{"compound": "alpha-Al2O3", "system": "magnesium-fluorine pair (Mg(Al)–F(O)), charge +1, spin 1/2, about C1 symmetry, nucleus: Al with 6 O at 1.83 to 1.98 Å, 1.88 Å from the atom with the most spin", "method": "DD-PBE0 on HSE06 geometries", "remark": "HSE06, which gave the structure, may spread the hole too far", "²⁷Al nuclear quadrupole coupling constant (NQCC) [MHz]": -2.35, "N↑ − N↓ in the atom's Voronoi cell [electrons]": -0.009}
{"compound": "w-AlN", "system": "vacancy-silicon pair (V(Al)–Si(Al)), charge +1, spin 3/2, about C1 symmetry, nucleus: Al with 4 N at 1.87 to 1.92 Å, 5.05 Å from the atom with the most spin", "method": "HSE06", "remark": "the ground state is unsure", "²⁷Al nuclear quadrupole coupling constant (NQCC) [MHz]": -2.99, "EFG asymmetry parameter η": 0.38, "N↑ − N↓ in the atom's Voronoi cell [electrons]": 0.000, "s-orbital spin population in the atom's PAW sphere [electrons]": -0.003, "net p-electron spin within the atom's projector augmented-wave sphere [electrons]": -0.005, "d-orbital spin population in the atom's PAW sphere [electrons]": 0.005}